First-principles data

DFT (PBE) gives an ultrathin sheet of Bi2Te3 (in-plane εxx = εyy = +1%) an electron affinity of 4.65 eV.
r2SCAN meta-GGA gives Ta5V2C6Si (R3m, no. 160) (+3% (0001) biaxial strain) a volume of 11.8 Å³/atom.
PW91 gives an ultrathin sheet of SbInSeTe2 (remark: doubtful) an electron affinity of 4.05 eV.
DFT (PBE) gives TiVO4 (Cmmm, no. 65) a formation energy of -2.67 eV/atom.